{"formula": "MnP-type nickel monosilicide", "case": "(001)-plane biaxial strain: +3%", "xc": "DFT-r2SCAN", "longest Si bond length in the first coordination shell [angstrom]": 2.728, "relative change in the (001) interplanar spacing [%]": -2.885}
{"formula": "open-framework silicon (Si24)", "sg": "#63", "case": "(010)-plane biaxial strain: +0.5%", "xc": "DFT-HSE06", "longest Si bond length in the first coordination shell [angstrom]": 2.380, "relative change in the (010) interplanar spacing [%]": -0.197}
{"formula": "SiC", "sg": "I212121", "xc": "DFT-r2SCAN", "longest Si bond length in the first coordination shell [angstrom]": 2.224}